Simulation summary

| Compound | Space group | Case | Functional | Remark | Substitution energy [eV] |
|---|---|---|---|---|---|
| tetragonal calcium ruthenium platinum silicide CaRuPtSi₂ | I4̄m2 | Al-for-Si substitution (AlSi), 1 out of 10 | HSE06 | doubtful: it includes the strain energy of another functional's geometry | 0.45 |
| orthorhombic ordered Hf₀.₂₅Zr₀.₅Ti₀.₂₅Si₂ | Amm2 | W-for-Zr substitution (WZr), 1 out of 8 | PBEsol | - | 2.53 |
| tetragonal ordered HgS₀.₅Te₀.₅ | P4̄m2 | P-for-Te substitution (PTe), 1 out of 8 | vdW-DF3-opt2 | doubtful: it includes the strain energy of another functional's geometry | 0.78 |
| orthorhombic TiPtPd intermetallic | Pnma | Zr-for-Ti substitution (ZrTi), 1 out of 8 | PBEsol | - | -0.17 |
| GaAlBN3 | P21 | Si substituting for B, 1 in 6 | r2SCAN+D3(BJ) | doubtful: it includes the strain energy of another functional's geometry | 2.34 |
| Ti5GeSb2 | C2/c | In substituting for Ge, 1 in 4 | r2SCAN | - | 1.59 |
| Cu3Au-type CrPt₃ | - | Re-for-Cr substitution (ReCr), 1 out of 8 | OFR2 | doubtful: it includes the strain energy of another functional's geometry | 0.90 |
| monoclinic BiAt | C2/m | Se-for-Bi substitution (SeBi) (3-fold site), 1 out of 12 | PET-MAD-S 1.6+D3(BJ) (machine-learned potential) | - | -0.38 |
| zinc-blende Si₀.₅Sn₀.₅ | - | Ga-for-Sn substitution (GaSn), 1 out of 16 | PBEsol | doubtful | 0.03 |
| tetragonal nickel tin antimonide Ni₉Sn₂Sb | P4/mmm | Au-for-Ni substitution (AuNi) (site 4 of 4), 1 out of 36 | PBEsol | - | 0.86 |
| RhIn2 | P4/mmm | Pd substituting for Rh, 1 in 8 | PBEsol | - | 0.04 |
| orthorhombic scandium sulfide Sc₂S₃ | Fddd | Pt-for-Sc substitution (PtSc) (site 1 of 2), 1 out of 16 | HSE06 | - | 5.58 |
| trigonal zirconium tantalum selenide ZrTaSe₄ | P3̄m1 | Br-for-Se substitution (BrSe) (next to 3 Ta), 1 out of 16 | HSE06+D3(BJ) | - | -0.48 |
| rhombohedral palladium telluride Pd₂₀Te₇ | R3̄ | Ni-for-Pd substitution (NiPd) (site 3 of 4), 1 out of 20 | r2SCAN | - | 0.77 |
| tetragonal AgCuCdGeSe₄ | I4̄ | Ga-for-Cd substitution (GaCd), 1 out of 4 | PET-MAD-S 1.6 (machine-learned potential) | - | 0.59 |
| monoclinic ordered NbWS₂.₅Se₁.₅ | Pm | Te-for-Se substitution (TeSe) (site 1 of 3), 1 out of 6 | r2SCAN+D3(BJ)-ATM | - | 0.91 |
| trigonal Sr₆RhGa₂ intermetallic | P31m | In-for-Ga substitution (InGa), 1 out of 6 | PET-MAD-S 1.6 (machine-learned potential) | - | -0.40 |
| monoclinic Tl₃SCl | C2/m | Ca-for-Tl substitution (CaTl) (next to 3 S), 1 out of 18 | HSE06 | doubtful: it includes the strain energy of another functional's geometry | -1.76 |
| rhombohedral rubidium indium bismuth hydride RbInBiH | R3m | Ge-for-Bi substitution (GeBi), 1 out of 8 | MACE-MPA-0 (machine-learned potential) | - | 0.55 |
| Ni | Fm-3m | Cr substituting for Ni, 1 in 27 | r2SCAN | - | 0.30 |
| orthorhombic TaIr intermetallic | Pmma | Mo-for-Ir substitution (MoIr) (site 2 of 2), 1 out of 12 | vdW-DF-cx | doubtful: it includes the strain energy of another functional's geometry | 1.57 |
| BaPtGe3 | I4mm | Bi substituting for Ge (5-fold site), 1 in 15 | r2SCAN | - | 0.38 |
| BeCdSe2 | Pmc21 | As substituting for Se (site 1 of 2), 1 in 16 | LDA | doubtful: it includes the strain energy of another functional's geometry | 2.09 |
| tetragonal calcium copper silicide CaCu₄Si₃ | P4/mmm | Sb-for-Si substitution (SbSi) (5-fold site), 1 out of 12 | r2SCAN | - | 0.01 |